AgGa3 (Pm-3m) was studied in r2SCAN+rVV10, where its net magnetic moment μ equals 0.00 μ_B/atom.
Within r2SCAN+rVV10, trigonal NiW<sub>2</sub>Se<sub>4</sub>Cl<sub>2</sub> (P-3m1) (remark: the magnetic order is undecided) is found to have a net magnetic moment μ of 0.22 μ_B/atom.
Within rev-vdW-DF2, Sb8Te9 (P-3m1) is found to have a net magnetic moment μ of 0.00 μ_B/atom.
Bi2Ge3Te6 (R-3m) was studied in r2SCAN+rVV10, where its net magnetic moment μ equals 0.00 μ_B/atom.
cubic Sc<sub>2</sub>CdZn (Fm-3m) was studied in r²SCAN, where its net magnetic moment μ equals 0.00 μ_B/atom.
Within r²SCAN, Ca3MgO (Pm-3m) is found to have a net magnetic moment μ of 0.00 μ_B/atom.
Within r2SCAN+U, V3MoO6 (R3) is found to have a net magnetic moment μ of 0.00 μ_B/atom.
Within r2SCAN+rVV10, tetragonal In<sub>4</sub>Ga<sub>3</sub>Al (I4/mmm) is found to have a net magnetic moment μ of 0.00 μ_B/atom.